First-principles data

Q: What does BLYP give for In1 Ir1 Sr1 (Pnma)?
A: The formation energy is -0.5 eV/atom.

Q: What does PET-OMat-S (machine-learned potential) give for Pt3 Se4 (R-3m) (remark: doubtful: it includes the strain energy of another functional's geometry)?
A: The formation energy is -0.3 eV/atom.

Q: What does HSE06 give for Zr2PbC MAX phase?
A: The formation energy is -0.8 eV/atom.

Q: What does r²SCAN+D3(BJ) give for Al2InGaSe2S2 (P1)?
A: The formation energy is -0.8 eV/atom.

Q: What does HSE06 give for Mg1 O1 Sc2 Sn1 (P4/mmm) (remark: doubtful: it includes the strain energy of another functional's geometry)?
A: The formation energy is -1.1 eV/atom.

Q: What does SCAN+rVV10 give for Nb2 Pt2 S10 V1 (P-3m1) (remark: doubtful: it includes the strain energy of another functional's geometry)?
A: The formation energy is -0.9 eV/atom.

Task: estimate the vdW-DF-cx result for C13H6S12 (P-1) (remark: doubtful: it includes the strain energy of another functional's geometry).
Answer: formation energy 0.2 eV/atom

Q: What does r2SCAN give for Al4 Co1 Ni1 Pt2 (Cmmm)?
A: The formation energy is -0.8 eV/atom.

Q: What does r2SCAN give for La1 Os1 Ru1 Si2 (I-4m2)?
A: The formation energy is -0.9 eV/atom.

Q: What does rev-vdW-DF2 give for Ag2 Al2 Ni1 Rh1 Ti2 (F222) (remark: doubtful: it includes the strain energy of another functional's geometry)?
A: The formation energy is -0.3 eV/atom.

Q: What does PET-MAD-S 1.6 (machine-learned potential) give for Cs2Ag2HfS4 (C222)?
A: The formation energy is -1.3 eV/atom.

Q: What does PBEsol give for ordered Sn3CdTe0.5Se3.5 (I4/mmm)?
A: The formation energy is -0.4 eV/atom.

Task: estimate the PBEsol result for Ce1 F1 Se1 (P6_3/mmc).
Answer: formation energy -2.7 eV/atom

Task: estimate the PBEsol result for ordered La2Rh2In0.5Ga0.5 (C2/m).
Answer: formation energy -0.7 eV/atom

Q: What does HSE06+D3(BJ) give for ordered TlGaS1.5Se0.5 (R3m) (remark: doubtful: it includes the strain energy of another functional's geometry)?
A: The formation energy is -0.4 eV/atom.

Q: What does optB88-vdW give for NiPbF6 (R-3)?
A: The formation energy is -2.0 eV/atom.

Task: estimate the HSE06 result for Cu6 Nb1 Ti5 (Immm) (remark: doubtful: it includes the strain energy of another functional's geometry).
Answer: formation energy 0.0 eV/atom

Q: What does r2SCAN give for HgSnSTe (P21/m)?
A: The formation energy is -0.2 eV/atom.

Task: estimate the PBEsol result for GdAsO4 (I41/a).
Answer: formation energy -2.4 eV/atom

Task: estimate the PET-OMat-S (machine-learned potential) result for Co4 Mo2 Ta1 Ti1 (P-4m2).
Answer: formation energy 0.1 eV/atom

Task: estimate the SCAN+rVV10 result for CO2 (P42/mnm).
Answer: formation energy -1.4 eV/atom

Q: What does SCAN+rVV10 give for SrPt4O8 (R-3m) (remark: doubtful: it includes the strain energy of another functional's geometry)?
A: The formation energy is -0.9 eV/atom.

Q: What does PBEsol give for O7 Pb3 V2 (I4/mmm) (remark: doubtful)?
A: The formation energy is -1.8 eV/atom.

Task: estimate the MACE-MPA-0 (machine-learned potential) result for Co3 Pt7 (C2/m).
Answer: formation energy -0.1 eV/atom